YbNiGe (Pnma) / DFT-r2SCAN / mass per unit volume 9.81 g/cm3 / formation energy with respect to competing phases -29 meV/atom / atomization energy per atom 4.22 eV per atom / D(EF) 1.08 per eV per atom
Ni4 Pt3 (R-3m) / DFT-r2SCAN / mass per unit volume 14.94 g/cm3 / formation energy with respect to competing phases 92 meV/atom / atomization energy per atom 5.12 eV per atom / D(EF) 0.81 per eV per atom
Nb5 O8 Rb2 (P4/mmm) / DFT-r2SCAN / mass per unit volume 5.86 g/cm3 / formation energy with respect to competing phases 70 meV/atom / atomization energy per atom 6.11 eV per atom / D(EF) 0.22 per eV per atom
Ca7 F48 Ge1 Mg16 (C2) / r2SCAN0 / mass per unit volume 2.96 g/cm3 / formation energy with respect to competing phases 56 meV/atom
P2 S5 Si4 (P42/mcm) / DFT-r2SCAN / mass per unit volume 1.31 g/cm3 / formation energy with respect to competing phases 22 meV/atom / atomization energy per atom 4.21 eV per atom
Cu15 Ga16 K1 Te32 (P-4) / HSEsol / mass per unit volume 5.89 g/cm3 / formation energy with respect to competing phases 27 meV/atom
CoRuAs2 (Pmn21) / DFT-r2SCAN / mass per unit volume 8.95 g/cm3 / formation energy with respect to competing phases 87 meV/atom / atomization energy per atom 4.44 eV per atom / D(EF) 0.28 per eV per atom
Na2Ca11Mg21Ga2O36 (P3m1) / PBE0 / mass per unit volume 3.68 g/cm3 / formation energy with respect to competing phases 106 meV/atom